Simulation summary

Formula	System	Functional	Remark	net Al atom uptake per ALD cycle at 200 °C [atoms/nm²]	net Ru atom uptake per ALD cycle at 200 °C [atoms/nm²]
thermal ALD of RuAl on Al-terminated RuAl(100) from [RuCl2(CO)3]2, then Al(C2H5)3	doses: 10 Pa for 2 s then 100 Pa for 10 s, with 5 s purges	a mean-field microkinetic model on rev-vdW-DF2 (worse than guessing on published processes)	this model missed its lab check; growth from the precursor alone may be false; the model has no sink for the precursor's carbon, so any that stays limits growth; no growth of RuAl, with solid C favoured; that may be false, as this functional puts deposition too far uphill; the co-reactant alone keeps depositing its own metal	0.00	0.00